We ran RPBE//r2SCAN+rVV10 on a full inhibitor layer of p-toluidine (bound by toluidine → C7H8N* + ½ H2) on bare W(110) (1.48 nm² cell, 2.0 molecules per nm²) (remark: r2SCAN+rVV10 missed its lab check on layers' densities and losses) and found that its total reaction energy of the layer divided by its number of molecules is -0.26 eV and its ΔE for re-adding the most weakly bound molecule to the layer is 0.84 eV. When a full inhibitor layer of dichlorodimethylsilane (bound by SiMe2Cl2 + H* → SiC2H6Cl* + HCl) on amorphous Al2O3 with 7.2 OH per nm² (1.11 nm² cell, 3.6 molecules per nm²) is calculated with rev-vdW-DF2//r2SCAN+rVV10 (remark: r2SCAN+rVV10 missed its lab check on layers' densities and losses; one patch of a glass that a learned potential made; the slab has a lower form), the total reaction energy of the layer divided by its number of molecules is -0.36 eV and the ΔE for re-adding the most weakly bound molecule to the layer is 0.12 eV. When a full inhibitor layer of chlorotrimethylsilane (bound by SiMe3Cl → SiC3H9* + Cl*) on bare TiN(100) (1.78 nm² cell, 2.2 molecules per nm²) is calculated with RPBE//r2SCAN+rVV10 (remark: r2SCAN+rVV10 missed its lab check on layers' densities and losses; its electronic state is in doubt), the total reaction energy of the layer divided by its number of molecules is 1.06 eV and the ΔE for re-adding the most weakly bound molecule to the layer is 1.86 eV. When a full inhibitor layer of benzaldehyde (bound by benzaldehyde → C7H5O* + ½ H2) on bare Ru(0001) (1.57 nm² cell, 2.5 molecules per nm²) is calculated with r2SCAN+rVV10 (remark: this method missed its lab check on layers' densities and losses), the total reaction energy of the layer divided by its number of molecules is -2.81 eV and the ΔE for re-adding the most weakly bound molecule to the layer is -1.44 eV. When a full inhibitor layer of ethanol (bound by EtOH → C2H5O* + H*, opening a bond of the surface) on amorphous Si3N4 with 4.3×10¹⁴ cm⁻² NH2 and 4.3×10¹⁴ cm⁻² NH (1.16 nm² supercell, coverage of 1.7 molecules/nm²) is calculated with optB88-vdW//r2SCAN+rVV10 (remark: r2SCAN+rVV10 missed its lab check on layers' densities and losses; one more molecule would fit; one patch of a glass that a learned potential made; sensitive to the site; the slab has a lower form; this layer may not form), the total reaction energy of the layer divided by its number of molecules is -1.67 eV and the ΔE for re-adding the most weakly bound molecule to the layer is -1.64 eV. We ran r2SCAN+rVV10 on a full inhibitor layer of (dimethylamino)trimethylsilane (bound by SiMe3(NMe2) + H* → SiC3H9* + C2H7N) on amorphous WO3 with an OH density of 4.1 nm⁻², as a model of native W oxide (1.46 nm² supercell, coverage of 2.7 molecules/nm²) (remark: this method missed its lab check on layers' densities and losses; one patch of a glass that a learned potential made; sensitive to the site) and found that its total reaction energy of the layer divided by its number of molecules is -0.96 eV and its ΔE for re-adding the most weakly bound molecule to the layer is -0.50 eV. When a full inhibitor layer of N,N-dimethylaniline (bound by PhNMe2 → C8H10N* + ½ H2) on Cu (111), bare (1.48 nm² supercell, coverage of 2.0 molecules/nm²) is calculated with optB88-vdW//r2SCAN+rVV10 (remark: r2SCAN+rVV10 missed its lab check on layers' densities and losses; the full layer is unfavourable at 200 °C and 100 Pa; this layer may not form), the total reaction energy of the layer divided by its number of molecules is -0.24 eV and the ΔE for re-adding the most weakly bound molecule to the layer is -0.36 eV. We ran ωB97M-V//r2SCAN+rVV10 on a full inhibitor layer of 3-hexyne (bound by hexyne + H* → C6H11*) on amorphous HfO2 with 6.7 OH per nm² (1.19 nm² cell, 2.5 molecules per nm²) (remark: r2SCAN+rVV10 missed its lab check on layers' densities and losses; one patch of a glass that a learned potential made; this layer may not form) and found that its total reaction energy of the layer divided by its number of molecules is -1.74 eV and its ΔE for re-adding the most weakly bound molecule to the layer is -1.69 eV. When a full inhibitor layer of acetylacetone (enol) (bound by Hacac + OH* → C5H7O2* + H2O) on a-TiO2 with a surface OH coverage of 4.1 per nm² (1.46 nm² supercell, coverage of 2.0 molecules/nm²) is calculated with r2SCAN+rVV10 (remark: this method missed its lab check on layers' densities and losses; one patch of a glass that a learned potential made; sensitive to the site), the total reaction energy of the layer divided by its number of molecules is -0.60 eV and the ΔE for re-adding the most weakly bound molecule to the layer is -0.08 eV. When a full inhibitor layer of 3-hexyne (bound by hexyne + H* → C6H11*) on Si(100) (2×1) reconstructed surface with every dimer atom capped by one H (1.18 nm² supercell, coverage of 3.4 molecules/nm²) is calculated with ωB97M-V//r2SCAN+rVV10 (remark: r2SCAN+rVV10 missed its lab check on layers' densities and losses; this layer may not form), the total reaction energy of the layer divided by its number of molecules is -2.15 eV and the ΔE for re-adding the most weakly bound molecule to the layer is -2.12 eV. When a full inhibitor layer of 2,2,6,6-tetramethyl-3,5-heptanedione (enol) (bound by Hthd + OH* → C11H19O2* + H2O) on a-SiO2 with a surface OH coverage of 4.1 per nm² (1.45 nm² supercell, coverage of 1.4 molecules/nm²) is calculated with optB88-vdW//r2SCAN+rVV10 (remark: r2SCAN+rVV10 missed its lab check on layers' densities and losses; one patch of a glass that a learned potential made; the full layer is unfavourable at 200 °C and 100 Pa; the slab has a lower form), the total reaction energy of the layer divided by its number of molecules is -0.32 eV and the ΔE for re-adding the most weakly bound molecule to the layer is -0.16 eV. When a full inhibitor layer of FC6H4NH2 (bound by FC6H4NH2 → C6H5NF* + ½ H2) on Mo (110), bare (1.54 nm² supercell, coverage of 2.6 molecules/nm²) is calculated with RPBE//r2SCAN+rVV10 (remark: r2SCAN+rVV10 missed its lab check on layers' densities and losses; the full layer is bonded otherwise than a lone molecule), the total reaction energy of the layer divided by its number of molecules is -0.35 eV and the ΔE for re-adding the most weakly bound molecule to the layer is 0.42 eV. We ran r2SCAN+rVV10 on a full inhibitor layer of acetic acid (bound by AcOH → C2H3O2* + H*) on clean C54-TiSi2(001) surface (1.57 nm² supercell, coverage of 3.2 molecules/nm²) (remark: this method missed its lab check on layers' densities and losses; the slab has a lower form) and found that its total reaction energy of the layer divided by its number of molecules is -2.40 eV and its ΔE for re-adding the most weakly bound molecule to the layer is -2.40 eV. We ran ωB97M-V//r2SCAN+rVV10 on a full inhibitor layer of butylphosphonic acid (bound by BuPO3H2 + OH* → PC4H10O3* + H2O) on amorphous Ta2O5 with 4.7 OH per nm² (1.27 nm² cell, 4.7 molecules per nm²) (remark: r2SCAN+rVV10 missed its lab check on layers' densities and losses; one patch of a glass that a learned potential made; sensitive to the site; the slab has a lower form) and found that its total reaction energy of the layer divided by its number of molecules is -1.28 eV and its ΔE for re-adding the most weakly bound molecule to the layer is -1.13 eV. We ran optB88-vdW//r2SCAN+rVV10 on a full inhibitor layer of (dimethylamino)trimethylsilane (bound by SiMe3(NMe2) + H* → SiC3H9* + C2H7N) on OH-terminated wurtzite ZnO(0001) with a bridging hydroxyl density of 5.6 nm⁻² (1.44 nm² supercell, coverage of 2.8 molecules/nm²) (remark: r2SCAN+rVV10 missed its lab check on layers' densities and losses; this layer may not form) and found that its total reaction energy of the layer divided by its number of molecules is -1.16 eV and its ΔE for re-adding the most weakly bound molecule to the layer is -1.30 eV.